{"formula": "gas-phase reaction PF4 → PF3 + F", "xc": "PBE0-D3(BJ)", "P-F internuclear distance to the outgoing ligand in the undissociated reactant [Å]": 1.603, "cumulative Wiberg-Mayer bond order of the leaving ligand to the remaining fragment": 0.70, "k_rel (relaxed force constant) of the bond undergoing dissociation [N/m]": 404, "q_Bader(leaving ligand) in the reactant [e]": -0.78, "unrelaxed electronic dissociation energy [kJ/mol]": 256}